Computed values

- AlInTeS₅ (P1): PET-MAD-S 1.6 (machine-learned potential) (remark: doubtful: this method may have relaxed the cell to another structure than the given one) bulk modulus 14 GPa